1. CsBaN₃O₆ (space group R3): HSE06 hybrid DFT elastic constant C33 18.32 GPa, elastic constant C44 6.52 GPa, Poisson's ratio (Hill average) 0.359, longitudinal speed of sound in a polycrystal 2.545 km/s, transverse speed of sound in a polycrystal 1.194 km/s, elastic Debye temperature 147.6 K
2. intermetallic Rh₂In₂Sn (space group P3̄m1): optB86b-vdW formation energy -0.38 eV per atom
3. intermetallic Nb₂Ir₃Pt₃ (space group Fmmm): DFT (PBEsol) longitudinal speed of sound in a polycrystal 5.321 km/s, transverse speed of sound in a polycrystal 2.940 km/s, elastic Debye temperature 395.5 K
4. Co2SnSi2 (space group P-3m1): PET-OMAD-S (machine-learned potential) lowest optical phonon at the zone centre (negative if imaginary) 68.20 cm⁻¹